triclinic ZnVO3 [P-1], (001) face, 19.9 Å thick by MS1 (remark: doubtful: it includes the strain energy of another functional's geometry) -> surface energy γ 0.51 J/m²
rhombohedral CaRhSb2 [R3m], (11-20) face, 8.5 Å thick by HSE06 hybrid DFT -> theoretical lowest direct band-gap energy E_dir 0.509 eV
tetragonal SrCoNiP2 [I-4m2], (100) face, 3.8 Å thick by HSEsol (remark: doubtful) -> E_vac − E_CBM 4.50 eV
rhombohedral Ag2CuAl4 [R3m], point defect Sn(Al) (next to 3 Ag, 6 Al and 3 Cu), 1-in-16 replacement by SOGGA (remark: doubtful: it includes the strain energy of another functional's geometry) -> energy of substitution 0.42 eV
tetragonal Fe5CoSi2 [P-4m2] by r2SCAN meta-GGA -> a-axis lattice constant 3.979 Å, unit-cell parameter c 5.560 Å
tetragonal Y2MnAsO8 [I-4m2] by RS-DDH -> theoretical maximum bandgap in the neighbourhood of the Fermi energy 3.901 eV, theoretical electronic gap between occupied and empty levels 3.901 eV, maximum local spin moment 1.608 μB
orthorhombic MgPt4Ni2Pd2 [Imm2] by vdW-DF2 (remark: doubtful) -> ΔH_mix relative to MgPt4Pd4 (I4/mmm) and MgPt4Ni4 (I4/mmm) 14.43 meV/atom
tetragonal RbNbAsO5Cl [P4/nmm], point defect Mo(Nb), 1-in-4 replacement by r2SCAN meta-GGA -> cell spin magnetic moment 1 μB, maximum local spin moment 0.496 μB
triclinic AlPS3Se [P1], point defect Br(S) (site 2 of 3), 1-in-18 replacement by SevenNet-0 (machine-learned potential) -> energy of substitution -0.23 eV
NiCoAl5 [P4/mmm] by HLE17 -> average DOS within approximately ±0.4 eV of the Fermi level 0.294 states/eV per atom
CsRbS2 [Imm2], neutral Cs vacancy, 32-atom cell by r2SCAN meta-GGA -> cell spin magnetic moment 0.964 μB, maximum local spin moment 0.080 μB
tetragonal FrLiWO4 [I-4], neutral point defect Li(W), 28-site supercell by DFT (PBEsol) -> cell spin magnetic moment 5 μB, maximum local spin moment 0.998 μB